Within vdW-DF3-opt1, NbAg₅ [P4/mmm, tetragonal] is found to have a mean density of states in a window of roughly ±0.2 eV centred on E_F of 0.527 states/eV per atom.

GaAl₂As₃ [C222₁, orthorhombic] was studied in SCAN, where its directionally averaged hole effective mass (harmonic mean) equals 0.210 m_0.

SrPb₂Bi [P4/mmm, tetragonal] (biaxially strained by -1.6% in the (110) plane) was studied in DFT-HSE06, where its softest optical mode frequency at q = 0 (negative if unstable) equals 13.25 cm⁻¹.

MgSe [R3m, rhombohedral] (+1% [11̄00] uniaxial strain) was studied in PBEsol+D3(BJ), where its V/N equals 26.1 Å3/atom.

Ta2V4C3 [P3m1] was studied in DFT-PBEsol (remark: without LO-TO splitting), where its highest phonon wavenumber at q = 0 (without LO–TO splitting) equals 683 cm⁻¹.

Within PBEsol+DMFT, Sc₂NbSi₂ [P4/mbm, tetragonal] is found to have a max. long-lived d moment (PM state) of 0.324 μB and a max. d-shell μ_inst of 1.815 μB.

Within HSE12s, AuRhO₂ [P6₃/mmc, hexagonal] is found to have a calculated E_g of 1.98 eV.

Within DFT-HSE06, TiMoAl [P6₃/mmc, hexagonal] (lattice parameters set to TiNbAl values) is found to have a mean density of states in a window of roughly ±0.2 eV centred on E_F of 0.411 states/eV per atom.